First-principles data

crystal	space group	system	method	result
(100)-oriented LaHS₂ surface	P2₁/m	d_slab = 15.6 Å	GAM	valence band maximum below the vacuum level 5.78 eV
BaOsF₆	R3̄m	Pb_Ba defect, on 1 of 4 sublattice sites	r2SCAN meta-GGA	total magnetic moment per cell 8 Bohr magnetons; largest on-site spin moment 1.212 Bohr magnetons
Ag₂ZnGeSe₄	C2	-	r2SCAN meta-GGA	average electron effective mass 0.09 mₑ
GdTaO4	P2/c	(010) surface, 5.5 Å film	DFT (PBEsol)	largest on-site spin moment 6.843 Bohr magnetons